Computed values

HSE06-D3(BJ)//r2SCAN+rVV10 run on α-cristobalite SiO2(101) with 4.9 single silanols per nm², reaction Sn-O-H* + SiMe3(NMe2) → Sn-O-SiMe3* + HNMe2 (next cycle's ligand exchange; following O-H* + SnCl4 → O-SnCl3* + HCl and then O-SnCl3* + H2O → O-SnCl2(OH)* + HCl and then O-SnCl2(OH)* + H2O → O-SnCl(OH)2* + HCl and then O-SnCl(OH)2* + H2O → O-Sn(OH)3* + HCl; the grafted Sn is bonded to one O and one OH of the surface), 1.63 nm² cell (remark: not checked against measurements; includes a rearrangement of the surface; other bonds change too; the reference surface relaxed to a lower form; the starting fragment isn't quite the equation's) finished: adsorption energy before reaction (negative if bound) = -0.48 eV